r2SCAN + T-matrix and Boltzmann transport run on zinc blende InP, antimony on the indium site, charge state +1, 1 unpaired electron, free-carrier scattering neglected, defect concentration 1 × 10²⁰ cm⁻³ (remark: this method missed its lab check on dopants that give free carriers; the defect's scattering is probably a little low; leaves out scattering by the defect's spin or reorientation) finished: phonon thermal conductivity at room temperature with mean free paths limited to 20 nm by boundary scattering = 3.76 W/(m·K), phonon thermal conductivity at room temperature with mean free paths limited to 100 nm by boundary scattering = 7.76 W/(m·K), phonon thermal conductivity at room temperature with mean free paths limited to 1000 nm by boundary scattering = 13.1 W/(m·K)
rev-vdW-DF2 run on the reaction C2H5* → C2H4* + H* on Ru/Si-terminated CsCl-type RuSi(110) (remark: this method missed its lab check) finished: forward barrier Ea,fwd, referenced to the adsorbed reactant = 0.75 eV
HSE06 on r2SCAN+rVV10 geometries run on few-layer H-MoTe2 (3 layers, AbA BaB AbA stacking order), stacking written from the bottom layer up, anion sites capitalized (remark: not checked against measurements) finished: change in average atomic-site electrostatic potential from layer 1 to layer 2 (numbered from the bottom up) = 8.6 mV, change in average atomic-site electrostatic potential from layer 2 to layer 3 (numbered from the bottom up) = -8.6 mV
rev-vdW-DF2 run on WCl6 adsorbed on bare Ru(0001), coverage 0.99 per nm², reacted: split into WCl4 (on Ru) and 2 × Cl (on Ru), 2 W-Cl bonds opened (remark: the same calculation in r2SCAN+rVV10 missed its lab check; other products may be lower) finished: adsorption energy of the reacted state relative to the gas-phase molecule (negative if exothermic) = -6.52 eV